Formula	Case	Method	Remark	Result
Al₂O₃ layer on the (0001) surface of GaN	Ga atom (bonded to 2 O at 1.87 to 2.07 Å and 2 N at 1.96 to 1.97 Å; 2.6 Å from the defect's centre; 0.5 Å into the GaN from the interface at the Ga face (0001) of GaN) at an N vacancy with added 2 F (charge +1; 1.1 Å into the GaN from the interface at the Ga face (0001) of GaN) in a stack	PBEsol ΔSCF on HSE06 geometries	atoms' shifts narrowly missed their lab check; one small model of the interface; the glass has partly ordered; includes a wider rearrangement of the stack	XPS binding-energy shift of Ga 2p from the same atom's defect-free value 0.66 eV; Ga 2p initial-state shift referenced to the same atom without the defect 0.56 eV; core-hole screening contribution to the Ga 2p shift with respect to the same atom in the absence of the defect 0.10 eV
amorphous GaZnO_x (Ga/Zn = 1/2)	metal with a share of the trapped electrons at interstitial H (charge -1; with two electrons trapped on metals)	r2SCAN ΔSCF	not checked against measurements; a learned potential made the glass; without the cell's charged background, about 0.2 eV higher per unit of positive charge; some sites may ionize in a larger cell; some sites aren't minima in HSE06; most sites include a lasting rearrangement of the glass; most sites are probably less stable than at charge +1	mean shift in Ga 2p core-electron binding energy (ΔCEBE) across 18 sites where the atom is gallium, measured from that element's average in the defect-free film -0.68 eV; lowest shift in Ga 2p core-electron binding energy (ΔCEBE) among 18 gallium sites, measured from the gallium mean in the defect-free film -1.26 eV; shift in Ga 2p core-electron binding energy (ΔCEBE) from the Ga average of the film without defects, maximum of 18 gallium sites 0.09 eV
amorphous Ga-Zn oxide (Ga:Zn = 2:1)	Ga atom (with a share of the trapped electrons; neighbours O at 1.88 and 1.89 Å; nearest metal Ga at 2.59 Å; 4.17 Å from the defect) at interstitial H (charge -1; as a hydroxyl; nearest metals Ga at 2.2 Å, Ga at 2.2 Å, Zn at 2.4 Å, Ga at 2.9 Å and Ga at 3.1 Å)	LAK ΔSCF on r2SCAN geometries	not checked against measurements; a learned potential made the glass; metals trap two of the electrons; without the cell's charged background, about 0.2 eV higher per unit of positive charge	XPS chemical shift ΔEb of the Ga 2p level relative to its mean in the defect-free film -0.25 eV
a-In–Ga–Zn–O with cation ratio In:Ga:Zn = 2:3:1	Ga atom (with a share of the trapped electrons; neighbours O at 1.88, 1.90 and 1.95 Å; nearest metal In at 2.63 Å; 1.7 Å from the defect) at an O vacancy (charge 0; the missing O was bonded to 1 In, 2 Ga and 1 Zn; nearest metals In at 1.6 Å, Ga at 1.7 Å, Ga at 2.3 Å, Zn at 2.8 Å and Ga at 3.4 Å)	HSE06 ΔSCF on r2SCAN geometries	not checked against measurements; a learned potential made the glass	XPS chemical shift ΔEb of the Ga 2p level relative to its mean in the defect-free film -0.68 eV
amorphous HfO₂/amorphous InGaZnO₄ heterostructure	Ga atom (bonded to 3 O at 1.91 to 2.00 Å and 1 In at 2.96 Å; 1.6 Å from the defect's centre; 6.6 Å into the amorphous InGaZnO4 from the other interface) at an O vacancy (charge 0; 6.5 Å into the amorphous InGaZnO4 from the interface) in a stack	HSE06 ΔSCF	atoms' shifts narrowly missed their lab check; one small model of the interface	Ga 2p CLS vs. mean BE inside defect-free a-InGaZnO₄ -0.18 eV
amorphous InGaO_x (In/Ga = 1/5)	Ga atom (neighbours O at 1.85, 1.87, 1.91, 1.97 and 2.09 Å; nearest metal Ga at 2.87 Å), quenched structure 3, no defects	HSE06 ΔSCF on r2SCAN geometries	not checked against measurements; a learned potential made the glass	XPS chemical shift ΔEb of the Ga 2p level relative to its mean in the defect-free film -0.10 eV
low-density amorphous structure of InGaZnO₄ at 5.24 grams per cubic centimetre	Ga atom (neighbours O at 1.80, 1.84, 1.85 and 1.91 Å; nearest metal In at 3.11 Å; 3.76 Å from the defect) at interstitial H (charge +1; as a hydroxyl; nearest metals Ga at 2.4 Å, Ga at 2.6 Å, In at 2.8 Å, In at 3.1 Å and Zn at 3.3 Å)	HSE06 ΔSCF on r2SCAN geometries	not checked against measurements; a learned potential made the glass; includes a lasting rearrangement of the glass; without the cell's charged background, about 0.2 eV higher per unit of positive charge	XPS chemical shift ΔEb of the Ga 2p level relative to its mean in the defect-free film 0.31 eV
amorphous In-Ga oxide (In:Ga = 2:1)	Ga atom (with a share of the trapped electrons; neighbours O at 1.90, 1.92 and 1.92 Å; nearest metal Ga at 2.60 Å; 2.77 Å from the defect) at an O vacancy holding one H (charge -1; as H on metal; the missing O was bonded to 1 In and 2 Ga; nearest metals Ga at 1.8 Å, Ga at 2.0 Å, In at 2.4 Å, Ga at 2.8 Å and In at 3.1 Å)	r2SCAN ΔSCF	not checked against measurements; a learned potential made the glass; it may ionize in a larger cell; metals trap two of the electrons, and in HSE06 such forms are almost never as stable as charge +1; without the cell's charged background, about 0.2 eV higher per unit of positive charge	XPS chemical shift ΔEb of the Ga 2p level relative to its mean in the defect-free film -0.50 eV
amorphous In-Ga-Zn oxide (In:Ga:Zn = 1:2:1)	Ga atom (with a share of the trapped electrons; neighbours O at 1.93, 1.94, 1.97 and 2.06 Å; nearest metal In at 2.72 Å; 1.79 Å from the defect) at an O vacancy with one H 3.3 Å away (charge -1; as H on metal; the missing O was bonded to 2 Ga and 1 Zn; the metals nearest to the vacant site are In at 1.5 Å, Ga at 1.8 Å, Zn at 2.1 Å, In at 3.2 Å and Ga at 3.3 Å)	r2SCAN ΔSCF	not checked against measurements; a learned potential made the glass; metals trap two of the electrons, and in HSE06 such forms are almost never as stable as charge +1; without the cell's charged background, about 0.2 eV higher per unit of positive charge	XPS chemical shift ΔEb of the Ga 2p level relative to its mean in the defect-free film -0.58 eV
monoclinic gallia	complex of Cl at the O position and Mg at the Ga position, charge 0, on the Ga site with 6 O at 1.94 to 2.07 Å and the O site with 3 Ga at 1.84 to 1.94 Å, atom: Ga with 3 O at 1.80 to 1.82 Å and 1 Cl at 2.24 Å, 2.2 Å from the defect	HSE06 ΔSCF on r2SCAN geometries	such values missed their lab check, which had only other elements	gallium 2p core-electron binding energy minus its value at the same site in the defect-free lattice 0.65 eV; Ga 2p BE shift referenced to the mean over Ga sites in the pristine host 0.70 eV
Si₃N₄ on polar Al₀.₂₅Ga₀.₇₅N surfaces	Ga atom (bonded to 3 N at 1.94 to 1.98 Å; 1.9 Å from the defect's centre; 4.0 Å into the Al0.25Ga0.75N from the interface at the N face (000-1) of Al0.25Ga0.75N) at an N vacancy (charge +1; 3.3 Å into the Al0.25Ga0.75N from the interface at the N face (000-1) of Al0.25Ga0.75N) in a stack	r2SCAN ΔSCF on HSE06 geometries	atoms' shifts narrowly missed their lab check; one small model of the interface	XPS binding-energy shift of Ga 2p from the same atom's defect-free value 0.39 eV
amorphous In-Ga-Zn oxide (In:Ga:Zn = 3:2:1)	Ga atom (neighbours O at 1.80, 1.88 and 2.01 Å; H at 1.57 Å; nearest metal In at 3.18 Å; 1.57 Å from the defect) at an O vacancy holding one H (charge -1; as H on metal; the missing O was bonded to 1 In, 1 Ga and 2 Zn; nearest metals Ga at 1.8 Å, Zn at 2.1 Å, In at 2.4 Å, Zn at 2.7 Å and Ga at 3.2 Å)	r2SCAN ΔSCF	not checked against measurements; a learned potential made the glass; it may ionize in a larger cell; metals trap two of the electrons, and in HSE06 such forms are almost never as stable as charge +1; without the cell's charged background, about 0.2 eV higher per unit of positive charge	XPS chemical shift ΔEb of the Ga 2p level relative to its mean in the defect-free film 0.30 eV